First-principles data

Q: What does r²SCAN give for AuPd2Sr2 (Immm)?
A: The states at the Fermi level is 0.29 per eV per atom.

Q: What does r²SCAN give for AuNY2 (Cmcm)?
A: The net spin moment (with spin-orbit coupling) is 0.39 μB per formula unit.

Q: What does r²SCAN give for RbTlSbF5 (Cmcm)?
A: The electrons per atom (filled shells, Sb 5s) is 1.6, the band centre from the valence band top (filled shells, Sb 5s) is -5.32 eV, the electrons per atom (filled shells, Sb 5p) is 1.3, the band centre from the valence band top (filled shells, Sb 5p) is -3.77 eV, the electrons per atom (filled shells, F 2p) is 5.6 and the band centre from the valence band top (filled shells, F 2p) is -3.36 eV.

Q: What does r2SCAN+rVV10 give for anti-PbCl2-type Cs2S?
A: The nearest neighbours (Cs–S) is 3.38 Å.